[N12-SX] scandium sulfide Sc3S4 [#65]: density of states within about 0.2 eV of the Fermi level = 0.210 states/eV per atom
[r²SCAN] zirconium titanium germanide ZrTiGe [#189], at 15 GPa: density of states within about 0.2 eV of the Fermi level = 0.542 states/eV per atom
[AM05] iron nickel fluoride FeNiF6 [#148]: density of states within about 0.2 eV of the Fermi level = 0.333 states/eV per atom, spin polarisation near the Fermi level = 21.96 %, largest spin moment on one atom = 3.600 μB
[HSE] lutetium copper oxide Lu2CuO4 [#139], constrained to the La2CuO4 lattice: density of states within about 0.2 eV of the Fermi level = 0.085 states/eV per atom